Q: What does LAK on r2SCAN geometries give for an O atom (bonded to 1 In, 1 Ga and 1 Zn; 2.96 Å from the defect) at interstitial H (charge -1; as a hydroxyl; nearest metals Ga at 2.3 Å, Zn at 2.4 Å, Zn at 2.5 Å, Zn at 2.6 Å and Zn at 2.6 Å) in a-InGaZnO (In:Ga:Zn = 1:3:6) (remark: such values missed their lab check; a learned potential made the glass; metals trap two of the electrons, and in HSE06 such forms are almost never as stable as charge +1; includes a lasting rearrangement of the glass)?
A: The ¹⁷O quadrupolar coupling constant C_Q is 6.28 MHz.

Task: estimate the rev-vdW-DF2 result for the reaction MoCl4* + H* → MoCl3* + HCl* on the Mo(321) surface (remark: this method missed its lab check; probably too high; only an estimate, as no saddle converged; a reactant or product has no intact minimum).
Answer: transition-state energy relative to the separately adsorbed reactants 2.87 eV

Q: What does PBEsol ΔSCF on HSE06 geometries give for an O atom (bonded to 1 Al at 1.80 Å and 2 Hf at 2.00 to 2.28 Å; 4.4 Å from the defect's centre; 1.4 Å into the amorphous HfO2 from the interface) at an O vacancy (charge +2; 1.0 Å into the amorphous Al2O3 from the interface) in a stack of amorphous HfO2/amorphous Al2O3 heterostructure (remark: atoms' shifts narrowly missed their lab check; one small model of the interface; includes a wider rearrangement of the stack)?
A: The O 1s CLS vs. mean BE inside defect-free a-HfO2 is 0.44 eV, the initial-state part of ΔEB(O 1s) w.r.t. the mean EB of interior sites in amorphous HfO2 with the defect absent is 0.16 eV and the O 1s binding energy shift arising from final-state effects, relative to the average line inside the amorphous HfO2 in the absence of the defect is 0.28 eV.

Q: What does LAK on r2SCAN geometries give for a Ga atom (bonded to 4 O; 3.07 Å from the defect) at an O vacancy holding one H (charge +1; as H on metal; the missing O was bonded to 1 In, 1 Ga and 1 Zn; nearest metals Zn at 2.0 Å, Ga at 2.0 Å, In at 2.5 Å, Ga at 2.7 Å and Ga at 3.1 Å) in amorphous-phase InGaZnO4 (remark: such values missed their lab check; a learned potential made the glass)?
A: The quadrupole interaction constant C_Q of the ⁷¹Ga nucleus is 18.4 MHz.

Q: What does PBE0-D3(BJ)//ωB97X-D3(BJ) give for the gas-phase dissociative ionization e⁻ + PH2(OtBu) → PH2 + OtBu⁺ (rearranged) + 2 e⁻ (remark: not checked against measurements)?
A: The 0 K thermochemical limit for the reaction is 9.09 eV.

Task: estimate the rev-vdW-DF2 result for the reaction Ru(acac)2(CO)2* → Ru(CH3C(O)CHC(CH2)O)(acac)(CO)2* + H* on Ru(10-15) (acac: acetylacetonate) (remark: this method puts whole depositions too far uphill).
Answer: ΔEr (each adsorbed species calculated separately) -2.19 eV

Q: What does r2SCAN+rVV10 give for a substrate-free film comprising 5 (111) cation planes of the cubic ZrO2 crystal (P-43m) (in-plane lattice relaxed, with areas as cut, bare, held to its symmetry) (remark: not checked against measurements; keeps its phase only while its symmetry is held; the k-mesh can miss a band edge)?
A: The ionisation potential referenced to the higher of the two faces' vacuum levels is 7.40 eV, the ionization energy (IE) on the side with the lower vacuum energy is 7.29 eV, the EA (higher-vacuum-level surface) is 3.12 eV, the E_vac − E_CBM on the side where the vacuum level is lower is 3.01 eV and the calculated E_gap (counting any surface states) is 4.28 eV.

Task: estimate the ωB97M-V//r2SCAN+rVV10 result for SiH3Cl adsorbed on non-crystalline SiO2 with 4.1 surface OH groups per square nanometer (slab cell with a surface area of 1.45 nm²) (remark: not checked against measurements; one patch of a glass that a learned potential made; the slab has a lower form).
Answer: molecular E_ads, negative for exothermic adsorption -0.60 eV

Task: estimate the r2SCAN+rVV10//rev-vdW-DF2 result for *SiCl3 → *SiCl2 + *Cl over W(110) (remark: not checked against measurements).
Answer: ΔEr (each adsorbed species calculated separately) -0.97 eV

Task: estimate the PBE0-D3(BJ)//ωB97X-D3(BJ) result for the gas-phase ligand-exchange reaction NbI5 + AlH(CH3)2 → NbHI4 + Al(CH3)2I (remark: not checked against measurements).
Answer: reaction enthalpy ΔHr (298 K) -78.1 kJ mol⁻¹

Q: What does HISS + one-dimensional multiphonon theory with HSE06 coupling give for P_Hf in monoclinic HfO2 (space group P21/c) (overall spin moment 1 μB when the defect charge is 0, 0 μB when it is -1) (remark: one charge is never the lowest (negative U); the host also self-traps holes; other routes probably dominate; such values missed their lab check badly, and real capture can be far faster)?
A: The direct multiphonon hole capture cross-section at 300 K, charge state -1 is 6.7e-21 cm².

Task: estimate the B2GP-PLYP-D3(BJ)//ωB97X-D3(BJ) result for the ion-pair process e⁻ + RhCl(CO)2 → [RhCl(CO)]⁻ + [CO]⁺ + e⁻ (gas phase) (remark: not checked against measurements).
Answer: 0 K thermochemical limit for the reaction 13.06 eV

Q: What does r2SCAN give for N_i in 3C-SiC (space group F-43m) (at the global minimum of its migration energy profile) (remark: a rival form or path lies close; not checked against measurements)?
A: The lowest eigenvalue of the elastic dipole tensor in charge state 0 (positive for lattice expansion) is 8.7 eV, the median of the three elastic dipole tensor eigenvalues for the defect with charge 0 (positive when the crystal tends to expand) is 12.1 eV and the maximum eigenvalue of the elastic dipole tensor Pij for q = 0 (positive = expansive) is 28.2 eV.

Q: What does HISS give for oxygen vacancy with incorporated nitrogen near the interface between amorphous HfO2 and the amorphous InGa3Zn2O8 beneath it (5.8 Å into the a-HfO2 from interface 1) (remark: one site in one model; a metastable level in HSE06; includes a wider rearrangement of the stack; the same calculation in HSE06 missed its lab check)?
A: The (+4/+3) charge transition level above the a-InGa3Zn2O8 VBM is 3.17 eV, the (+3/+2) charge transition level above the a-InGa3Zn2O8 VBM is 2.70 eV, the (+2/+1) charge transition level above the a-InGa3Zn2O8 VBM is 3.61 eV and the (+1/0) charge transition level above the a-InGa3Zn2O8 VBM is 2.91 eV.

Q: What does DLPNO-CCSD(T)/CBS//B3LYP-D4 plus ωB97M-V/SMD solvation give for the aqueous cleavage of the Si-C bond of Si(OH)3-CH2Cl (a cluster model of a low-k film, as made or after a plasma) by acid hydrolysis with H3O⁺ (3 further explicit waters, etchant at 1 mol/L, direct path with no adduct) (remark: this method missed its lab check; probably too high, as the hydronium must stay beside the bond)?
A: The Gibbs energy of activation at 25 °C taken as the largest increase from the reactants or any preceding minimum is 206.8 kJ mol⁻¹ and the log10 of the reaction rate per bond in 1/s from the Eyring equation at 25 °C with 1 M etchant is -23.4.

Task: estimate the scalar-relativistic r2SCAN result for a pair of neutral S and Lu atoms in vacuum (most stable electronic state found within the spin-unrestricted approach).
Answer: expectation value of S² at a separation of 0.6 Å 0.75, expectation value of S² at a separation of 0.7 Å 0.75, expectation value of S² at a separation of 0.8 Å 0.75, expectation value of S² at a separation of 0.9 Å 3.76, expectation value of S² at a separation of 1 Å 3.76 and expectation value of S² at a separation of 1.1 Å 3.76

Q: What does r2SCAN give for F_i in Rh (space group Fm-3m)?
A: The ΔV_rel, 216-site supercell is 15.5 Å3, the minimum interatomic distance between the defect atom and Rh is 1.99 Å and the Bader charge on the F point-defect atom is -0.65 e.

Task: estimate the r2SCAN+rVV10 result for the reaction C2H5* → H* + C2H4(g) (β-hydride elimination; the group's β H atom goes to a surface Ga atom that is two bonds from its site) at two bonded surface atoms (Ga-C2H5 and N-H) on otherwise clean GaN(10-10) (1.32 nm² cell).
Answer: q_Bader of the reacting H atom at the TS -0.37 e

Task: estimate the scalar-relativistic PBE0 result for a pair of neutral He and I atoms in vacuum (lowest state found, E(AB) − E(A) − E(B)) (remark: not checked against measurements).
Answer: potential energy of interaction with the atoms 0.1 Å apart 7089.5 eV, potential energy of interaction with the atoms 0.125 Å apart 4905.0 eV, potential energy of interaction with the atoms 0.15 Å apart 3589.2 eV, potential energy of interaction with the atoms 0.2 Å apart 2148.0 eV, potential energy of interaction with the atoms 0.25 Å apart 1383.4 eV and potential energy of interaction with the atoms 0.3 Å apart 925.2 eV

Task: estimate the HSE06 + transition-state theory with a kT/h prefactor result for an N-Si2 dangling bond near the polar Al0.25Ga0.75N/Si3N4 interfaces (2.7 Å into the amorphous Si3N4 from interface 1, the metal face, (0001), of Al0.25Ga0.75N against Si3N4, total charge 0, reaction: N-H → bare N + H on a nearby anion) (remark: one path at one site in one model; not checked against measurements).
Answer: log10 of the zero-point-energy-corrected forward reaction frequency in Hz (s⁻¹) at 125 °C 1.8 and log10 of the zero-point-energy-corrected forward reaction frequency in Hz (s⁻¹) at 400 °C 6.6

Task: estimate the PBEsol result for tetragonal (P42/nmc) Hf0.5Zr0.5O2:Y with Y at a cation-site fraction of 12.5% and compensating V_O at an O-site fraction of 3.12% (on a (111) polar-phase template at -2% epitaxial strain, in its own energetically favored orientation, one Hf14Zr14Y4O62 quasirandom configuration) (remark: not checked against measurements).
Answer: ⟨ε∞⟩ 5.21

Q: What does ωB97M-V/SMD//B3LYP-D4 with 12 explicit outer waters give for [Cu(C3H3N2)2]⁻ dissolved in water (linear, singlet, ligand bound by 2 ring N; ligand, in any protonation state: imidazole)?
A: The intrinsic atomic orbital charge summed over the explicit outer waters is -0.33 e.

Task: estimate the scalar-relativistic MP2 result for a pair of neutral Ti and Ga atoms in vacuum (collision treated classically, repulsive wall only, lowest state found, as a function of relative translational energy) (remark: not checked against measurements).
Answer: σm at 100 eV 3.60 Å², σm at 300 eV 2.14 Å², σm at 1000 eV 1.08 Å² and σm at 3000 eV 0.555 Å²

Task: estimate the LAK ΔSCF on r2SCAN geometries result for an O atom (bonded to 4 Hf at 2.12 to 2.33 Å; 2.5 Å from the defect's centre; 4.3 Å into the monoclinic HfO2(010) from the electrode's outer plane) at an O vacancy (2.0 Å into the monoclinic HfO2(010) from the electrode's outer plane) in a stack of monoclinic HfO2(010) between TiN(001) electrodes with 3.7 more O per nm² (remark: atoms' shifts narrowly missed their lab check; one small model of the interface; a lower structure may be missing; the oxide's binding energies are probably too high).
Answer: O 1s binding energy relative to the Fermi level, calibrated to one measured line 531.01 eV